Computed values

[rev-vdW-DF2] CNH2(a) → NH2(a) + C(a) on the ruthenium (10-11) surface (remark: not checked against measurements): reaction energy for separately adsorbed reactants and products = -0.75 eV
[rev-vdW-DF2] elementary step MoOBr4* + * → MoBr4* + O* on tetragonal MoSi2(112) with Si termination (remark: this method puts whole depositions too far uphill; the surface itself rearranges): reaction energy for separately adsorbed reactants and products = -0.21 eV
[r²SCAN+rVV10//rev-vdW-DF2] C2H6(ads) → 2 CH3(ads) on Ti5Si3(0001) with Si/Ti termination (remark: not checked against measurements; run without spin, with rev-vdW-DF2's change with spin added; the program warned about an electronic state): reaction energy for separately adsorbed reactants and products = -1.99 eV
[RPBE//rev-vdW-DF2] the reaction BN* → B* + N* on Si-terminated PtSi(011) (axes b < a < c) (remark: not checked against measurements; the surface itself rearranges): reaction energy for separately adsorbed reactants and products = 2.18 eV
[rev-vdW-DF2] NH3* + Cl* -> NH2* + HCl* step on the Al-terminated θ-CuAl2(001) slab (remark: not checked against measurements): reaction energy for separately adsorbed reactants and products = 1.05 eV
[ωB97M-V//r²SCAN+rVV10] amorphous SiO2 with 4.1 OH per nm², reaction [C4H9O3P]H* + HfI4 → [C4H9O3P]HfI3* + HI at a full inhibitor layer of butylphosphonic acid (bound by BuPO3H2 + OH* → PC4H10O3* + H2O; 3.4 per nm²), less one molecule per cell,, 1.45 nm² cell (remark: not checked against measurements; a chelated product may be lower; one patch of a glass that a learned potential made; the slab has a lower form): reaction energy between isolated reactants and isolated products = -1.46 eV
[r²SCAN+rVV10] bare Cu(111), reaction Mo(MeCp)(CO)2(NO) → C8H6MoNO3* + H* (by C-H scission; Mo(MeCp)(CO)2(NO) = dicarbonyl(methylcyclopentadienyl)(nitrosyl)molybdenum), 0.88 nm² cell (remark: not checked against measurements): ΔE_r for forming the adsorbed products from the non-interacting reactants = -0.81 eV
[ωB97M-V//r²SCAN+rVV10] AlN(0001) surface terminated by NH2 on three quarters of the top Al and by NH3 on the remaining quarter, reaction N-H* + MoOF4 → N-MoF4(OH)*, A = 1.00 nm² per cell (remark: not checked against measurements; other bonds change too; the polar slab has an unscreened field): ΔE_rxn (separated reactants → adsorbed products, surface annealed) = -1.16 eV